Computed values

According to r²SCAN, Sc4AlN5 (I4/mmm) has a volume per atom of 10.9 A^3/atom.